Computed values

1. AlZnY$_2$ (P4/mmm): PET-OMAD-S (machine-learned potential) Θ$_D$ (elastic) 307.8 K
2. Cu2TiS3 (C2/m): DFT (PBEsol) Θ$_D$ (elastic) 339.5 K
3. Zr2Pt2PbSi (R3m): DFT (PBEsol) Θ$_D$ (elastic) 291.6 K
4. Cd3SbBr3 (Pm): DFT (PBEsol) Θ$_D$ (elastic) 108.9 K
5. InCoIrTi (F$\bar{4}$3m): DFT (PBEsol) Θ$_D$ (elastic) 319.4 K
6. GaSc$_2$P (R$\bar{3}$m): DFT (PBEsol) Θ$_D$ (elastic) 365.4 K
7. ZrTiSi2O8 (Immm): r2SCAN meta-GGA Θ$_D$ (elastic) 867.7 K
8. SnSiO$_4$ (P2/c): DFT (PBEsol) Θ$_D$ (elastic) 704.7 K
9. Ag$_3$P (Pmmn): DFT (PBEsol) Θ$_D$ (elastic) 181.2 K
10. PbHgAg$_2$STe$_3$ (Cm): DFT-LDA Θ$_D$ (elastic) 140.8 K
11. LaGdCo6B4 (P6/mmm): MACE-MPA-0 (machine-learned potential) Θ$_D$ (elastic) 507.1 K
12. Mg2BN2Cl (C2/c): B3LYP Θ$_D$ (elastic) 498.1 K
13. Li$_2$NaKSe$_2$ (P4mm): DFT (PBEsol) Θ$_D$ (elastic) 268.8 K
14. Rh$_2$CoTa (P4/mmm): HSE06 hybrid DFT Θ$_D$ (elastic) 484.4 K
15. In$_4$Cd$_4$Sr$_3$Ba (Pm): DFT (PBEsol) Θ$_D$ (elastic) 206.8 K
16. In$_3$BP$_3$As (Amm2): DFT (PBEsol) Θ$_D$ (elastic) 318.6 K
17. Mg$_2$RbCsAs$_2$ (P4mm): DFT (PBEsol) Θ$_D$ (elastic) 215.0 K
18. SnSi$_5$ (Imm2): GFN1-xTB (tight binding) Θ$_D$ (elastic) 418.8 K
19. CdBeSe$_2$ (Pmn2$_1$): DFT (PBEsol) Θ$_D$ (elastic) 271.2 K
20. CdLi$_2$Cl$_2$Br$_2$ (Cmmm): DFT (PBEsol) Θ$_D$ (elastic) 203.3 K
21. WRu3 (Pmmn): MACE-MPA-0 (machine-learned potential) Θ$_D$ (elastic) 450.4 K
22. Ba$_2$SbCl (R$\bar{3}$m): DFT (PBEsol) Θ$_D$ (elastic) 163.6 K
23. Ga$_2$PtZr (Cmcm): DFT (PBEsol) Θ$_D$ (elastic) 322.9 K
24. AgCsTe (P6$_3$/mmc): DFT (PBEsol) Θ$_D$ (elastic) 162.9 K
25. CoIn2 (P4/mmm): BEEF-vdW Θ$_D$ (elastic) 283.0 K
26. CsRb2RhF6 (R-3): r2SCAN meta-GGA Θ$_D$ (elastic) 147.8 K
27. Ga$_4$InN$_2$As$_3$ (R3m): DFT (PBEsol) Θ$_D$ (elastic) 327.5 K
28. CdZnSi$_2$As$_4$ (I$\bar{4}$): DFT (PBEsol) Θ$_D$ (elastic) 324.3 K
29. In$_2$TlCsBr$_4$ (P2/m): DFT (PBEsol) Θ$_D$ (elastic) 112.7 K
30. AlIn$_2$NAs$_2$ (P3m1): DFT (PBEsol) Θ$_D$ (elastic) 282.4 K
31. MgCs$_2$I$_2$Cl$_2$ (I4/mmm): PET-OMAD-S (machine-learned potential) Θ$_D$ (elastic) 116.9 K
32. ZnRbSb (P$\bar{6}$m2): DFT (PBEsol) Θ$_D$ (elastic) 207.1 K